DFT results

According to r²SCAN+rVV10, triclinic C20H14CuO10 (space group P-1) has a valence-band effective DOS at 300 K of 6.5e+20 cm⁻³, a separation of the two highest valence bands in the VBM spin channel of 0.69 eV and an energy spacing ΔE between the α- and β-spin valence-band tops of 0.45 eV. According to r²SCAN+U, monoclinic Cs4Rb2ZnFeO5 (space group Cm) has a density of states effective mass for electrons of 0.45 m_e, a 300 K effective density of conduction-band states NC of 7.5e+18 cm⁻³, an energy offset of the next same-spin conduction band of 0.75 eV, a valence-band hole effective mass of 41 m_e, a DOS effective mass m*_DOS (holes) of 15 m_e and a valence-band effective DOS at 300 K of 1.5e+21 cm⁻³. At the r²SCAN+rVV10 level, monoclinic RbLiTiSe3 (space group C2/c) shows an electron effective mass at 12° from [101] of 0.62 m_e and an electron effective mass at 11° from [10−1] of 1.2 m_e. At the r²SCAN+rVV10 shifted to the HSE06 gap level, trigonal HgGaTeCl (space group P3m1) shows a n∞ of 2.51, an optical dielectric constant of 6.31, a n(589 nm) of 2.84, a long-wavelength Δn of 0.141, a double refraction for 589 nm light of 0.189 and a lowest photon energy with direct absorption coefficient α_dir ≥ 1 μm⁻¹ of 2.45 eV. According to r²SCAN, Ba2PdZn3Sn4 (space group P-4m2) has a reflectance dip wavelength of 740 nm and a reflectance at the dip of 48 %. According to r²SCAN, Sc4Al3 (space group P6/mmm) has a ρλ product along the least favorable axis of 11.8 ×10⁻¹⁶ Ω m² and a spin polarization of the current of -12 %. At the r²SCAN level, cubic Mg6AlO8 (space group Fm-3m) shows an Im ε_inter at ħω = 3 eV of 0.11 and an Im ε_inter at ħω = 5 eV of 0.00. At the r²SCAN level, K2Na3SiP3 (space group Pnma) shows a r2SCAN gap without SOC of 1.09 eV. At the HSE06 level, cubic Ba2CaPtO6 (space group Fm-3m) shows a calculated bandgap energy of 0.80 eV. According to r²SCAN+rVV10, orthorhombic K2PtSeS (space group Imm2) has a distance between the nearest platinum and sulfur atoms of 2.38 Å, a distance between the nearest platinum and selenium atoms of 2.48 Å and a distance between the nearest potassium and sulfur atoms of 3.24 Å. According to r²SCAN, orthorhombic MoO3 (space group Cmcm) has an elastic stiffness C44 of 59.5 GPa, an elastic stiffness C55 of 58.4 GPa and an elastic stiffness C66 of 33.9 GPa. According to r²SCAN, Rh2IrSe6 (space group C2/m) has a K0 of 109 GPa. According to r²SCAN+U, rhombohedral K3Ce3PuO8 (space group R-3m) has a conduction-band effective mass along c of 45 m_e. According to r²SCAN+rVV10, LuAuS2 (space group P63/mmc) has an energy above the convex hull of 56 meV per atom, a cohesive energy (E_coh) of 5.06 eV per atom, a crystallographic density Dx of 7.36 g/cm^3 and a spin-orbit-corrected formation energy per atom of -1.410 eV per atom. At the r²SCAN level, tetragonal BaAgGa3 (space group I4mm) shows a calculated bandgap energy of 0.00 eV. At the r²SCAN level, tetragonal MgNb3Ir4 (space group P4/mmm) shows a DOS at EF of 0.82 per eV per atom. At the r²SCAN level, SrCo2P2N (space group I4/mmm) shows a V/N of 13.4 Å^3/atom. At the r²SCAN level, La4Pd5Cu2 (space group P2/m) shows a lightness in the CIE L*a*b* color space of 72, a color coordinate a* of 2, a b* of 1 and a CIELAB chroma of 2. At the r²SCAN+U level, triclinic Cu2Mn(PO4)2 (space group P1) shows an elastic stiffness C24 of 10.4 GPa, an elastic stiffness C25 of 13.0 GPa, an elastic stiffness C26 of -28.4 GPa, an elastic stiffness C34 of 21.9 GPa, an elastic stiffness C35 of 22.2 GPa and an elastic stiffness C36 of -7.9 GPa. At the r²SCAN level, monoclinic Ca4Pd2Al3 (space group C2/m) shows a K0 of 40 GPa. According to r²SCAN, orthorhombic Cu2PS3 (space group Imm2) has a ρλ product along the least favorable axis of 268 ×10⁻¹⁶ Ω m². At the r²SCAN level, monoclinic Y2W3Si4 (space group P21/c) shows an average Y Bader charge of 1.56 e, an average W Bader charge of 0.11 e and an average Si Bader charge of -0.86 e. According to r²SCAN, tetragonal Mn3Ge (space group I4/mmm) has a formation energy per atom of -0.16 eV per atom. At the r²SCAN+rVV10 shifted to the HSE06 gap level, rhombohedral Tl4YNp3Se8 (space group R-3m) shows a calculated optical absorption onset relative to Eg of 0.12 eV, a lowest photon energy with direct absorption coefficient α_dir ≥ 10 μm⁻¹ of 2.16 eV, a direct optical absorption coefficient α at λ = 589 nm of 5.1 per μm and an ideal solar cell efficiency for a 0.5 μm thick absorber with direct absorption only of 24.3 %. At the r²SCAN level, triclinic Ba3(VO)2(PO4)4 (space group P-1) shows an elastic stiffness C44 of 31.7 GPa, an elastic stiffness C55 of 34.6 GPa, an elastic stiffness C66 of 39.2 GPa, an elastic stiffness C14 of -1.9 GPa, an elastic stiffness C15 of 2.3 GPa and an elastic stiffness C16 of -14.7 GPa. According to r²SCAN, hexagonal YbRe3O12 (space group P63/m) has a net spin moment of 0.06 μB per atom. At the r²SCAN level, triclinic Na4Al3Si9O24Cl (space group P1) shows a principal component of the electric field gradient at the chlorine site of -3.66 ×10²¹ V/m², an electric field gradient asymmetry η at the chlorine nucleus of 0.12, a modulus of the chlorine nuclear quadrupole coupling e²Qq/h of 7.24 MHz and a highest Cl NQR frequency of 3.63 MHz. According to r²SCAN, cubic Mg3AgIn (space group Pm-3m) has a R at λ = 450 nm of 82 %, a R at λ = 550 nm of 80 %, a R at λ = 633 nm of 78 % and a R at λ = 650 nm of 78 %. According to r²SCAN, Ca2Pt7AlP3 (space group I-4m2) has a distance between the nearest platinum and phosphorus atoms of 2.28 Å, a distance between the nearest platinum and aluminum atoms of 2.78 Å, a shortest Pt–Pt distance of 2.78 Å and a distance between the nearest calcium and phosphorus atoms of 3.02 Å. At the r²SCAN+rVV10 level, monoclinic Cs5H3Br2 (space group C2/m) shows a me* along b of 0.64 m_e, a conduction-band effective mass at 13° from the c axis of 0.86 m_e and a me* (13° from a*) of 4.2 m_e. At the r²SCAN level, rhombohedral K3B6O10Cl (space group R3m) shows a ΔE(VB1–VB2) of 0.06 eV. At the r²SCAN level, tetragonal TaRhPd2 (space group P4/mmm) shows an average Bader volume of Ta of 12.8 Å^3, an average Bader volume of Rh of 16.0 Å^3 and an average Bader volume of Pd of 15.5 Å^3.